According to r²SCAN, Hf3P [#82] has a density of 12.40 g/cm³, an energy above competing phases of 13 meV/atom, a cohesive energy of 6.47 eV/atom and a states at Fermi level of 0.47 per eV per atom.